First-principles data

We ran PBEsol on Sc₂SnO₅ (Cmc2₁) and found that its formation energy is -2.80 eV per atom. When HfNb₃CN₃ (P3m1) (in the unit cell of HfZr₃CN₃) is calculated with r²SCAN, the density of states within about 0.2 eV of the Fermi level is 0.354 states/eV per atom. We ran PBEsol on Zn₅CdTe₆ (P31m) and found that its formation energy is -0.39 eV per atom. We ran Stillinger-Weber (force field) on wurtzite CdSe (P63mc) (+2% biaxial strain in the (10-10) plane, other dimensions held) and found that its energy relative to the unstrained cell is 8.616 meV/atom and its mean in-plane stress, positive in tension is 2.421 GPa. We ran PET-OMat-S (machine-learned potential) on HfFe₅ (P2/m) and found that its volume is 12.8 Å³ per atom. When SrCuO₂ (Cmmm) is calculated with TM, the density of states within about 0.4 eV of the Fermi level is 0.191 states/eV per atom. We ran PBEsol on Al₆As₅Sb (P-4m2) and found that its lowest optical phonon at the zone centre (negative if imaginary) is 52.93 cm⁻¹. We ran TM on CO₂ (P4₂/mnm) (pressurized to 6 GPa) and found that its calculated band gap is 6.74 eV. We ran MGGAC on LiBaAgVSe₄ (I-4) and found that its density of states within about 0.2 eV of the Fermi level is 0.189 states/eV per atom, its spin polarisation near the Fermi level is 99.80 % and its largest spin moment on one atom is 1.187 μB. When GaGeSb (P-3m1) is calculated with PBEsol, the formation energy is -0.01 eV per atom. We ran CAM-B3LYP on AgZnSO₄F (C2/c) and found that its bulk modulus is 75 GPa. When HfNb (Fd-3m) is calculated with PBEsol+DMFT, the largest lasting moment of a d shell in the paramagnet is 0.150 μB, the largest instantaneous moment of a d shell is 1.755 μB and the mass enhancement of the quasiparticles is 1.065. When Sr₂TiZrO₆ (C2/m) is calculated with PBEsol, the formation energy is -3.31 eV per atom. When Cr₂GaC (C2/m) is calculated with rev-vdW-DF2, the magnetic moment is 0.39 μB per atom. When Zn₄Sn₂TeSe₅ (C2/m) is calculated with PBEsol, the volume is 21.5 Å³ per atom. When IrRu3 (Pm-3m) is calculated with AM05, the volume is 13.4 Å³ per atom. We ran SOGGA on VWSe₂Te₂ (P-6m2) (remark: doubtful: it includes the strain energy of another functional's geometry) and found that its formation energy is -0.38 eV per atom. We ran PBEsol on LaYPS (R3m) and found that its bulk modulus is 89 GPa. When CdZn₃Se₃Te (Pmm2) (uniaxial strain ∥ [010]: +1.2%) is calculated with r²SCAN, the lowest optical phonon at the zone centre (negative if imaginary) is 45.93 cm⁻¹. When Sn₃SeS₅ (R3) (uniaxial strain ∥ [11-20]: -2.25%) is calculated with LDA, the energy relative to the unstrained cell is 4.299 meV/atom and the uniaxial stress, positive in tension is -2.794 GPa. We ran LAK on MoRuHg (I4mm) and found that its formation energy is 0.46 eV per atom. We ran r²SCAN on Na2PbCdCl6 (R3) and found that its lowest optical phonon at the zone centre (negative if imaginary) is 60.48 cm⁻¹, its mean electronic relative permittivity is 3.203, its long-wavelength refractive index (mean over directions) is 1.790 and its birefringence (extraordinary less ordinary index) is 0.003. When Ga₃AlAsSb₃ (P3m1) is calculated with HSE12s, the density of states within about 0.2 eV of the Fermi level is 0.017 states/eV per atom, the shear modulus (Hill average) is 36.49 GPa, the Young's modulus (Hill average) is 90.58 GPa, the elastic constant C11 is 110.1 GPa, the elastic constant C12 is 36.06 GPa and the elastic constant C13 is 25.21 GPa. We ran HSE06 on hafnon (HfSiO₄) (biaxially strained by -1% in the (110) plane) and found that its calculated smallest direct gap is 7.636 eV, its energy relative to the unstrained cell is 2.429 meV/atom and its mean in-plane stress, positive in tension is -3.627 GPa.